First-principles data

CoCuAl in F-43m
functional: PBEsol
heat of formation: 0.26 eV/atom

Sb₄STe₅ in Pm
functional: r2SCAN+D4
remark: doubtful: it includes the strain energy of another functional's geometry
heat of formation: -0.14 eV/atom

zinc-blende SiSn
functional: PBE
heat of formation: 0.15 eV/atom

K₂TeCl₆ in P2₁/c
functional: PBEsol
heat of formation: -1.32 eV/atom